First-principles data

A surface Hf atom (bonded to 6 O, and to Cl of the adsorbate; 1.3 Å below the adsorbate-free surface's top heavy atom; one of 3 alike) beside reacted SOCl2 (split into ClOS (on Hf and O) and Cl (on Hf)) on bare (-111) surface of monoclinic HfO2 (adsorbate coverage of 0.76 per nm²) was studied in r2SCAN ΔSCF on r2SCAN+rVV10 geometries (remark: its lab check passed, but had no case like this; its calibration, in a metal, may not carry over; other products may be lower; less sure for a transition metal in a compound), where its Hf 4f7/2 BE (vs. E_vac of the adsorbate-free surface, one-point calibration to experiment) equals 21.68 eV.
A Hf atom (bonded to 4 Br, and to F of the surface) of intact adsorbed HfBr4 on β-Si3N4(0001) carrying 6.0 F nm⁻² and 6.0 NH nm⁻² (adsorbate coverage of 0.67 per nm²) was studied in PBEsol ΔSCF on r2SCAN+rVV10 geometries (remark: its lab check passed, but had no case like this; its calibration, in a metal, may not carry over; less sure for a transition metal in a compound), where its Hf 4f7/2 BE (vs. E_vac of the adsorbate-free surface, one-point calibration to experiment) equals 22.46 eV.
A Hf atom (bonded to 4 O, and to O of the surface) of intact adsorbed Hf(OMe)4 on amorphous SiO2 with 4.1 F per nm² (coverage 0.69 per nm²) was studied in PBEsol ΔSCF on r2SCAN+rVV10 geometries (remark: its lab check passed, but had no case like this; one small patch, and a learned potential made the glass; the surface is metastable, as it has a lower form; its calibration, in a metal, may not carry over; at best metastable, as a reacted form is lower; less sure for a transition metal in a compound), where its Hf 4f7/2 BE (vs. E_vac of the adsorbate-free surface, one-point calibration to experiment) equals 22.14 eV.